Calculated properties

crystal	symmetry	theory	bandwidth of hyperbolic dispersion [eV]	C*	L* value	CIELAB a*	CIE 1976 colour parameter b*	minimum plasma energy over polarizations [eV]
Cr5B3	I4/mcm, No. 140	r2SCAN	0.00	1	77	1	-1	4.41
BeAs9	P3m1	r2SCAN	0.00	2	72	-1	-2	1.51
LiAl2	I41/amd	r2SCAN	0.00	3	90	-2	-2	5.59
PtThSi	I4_1md, No. 109	r2SCAN	0.00	1	71	-1	0.00	2.10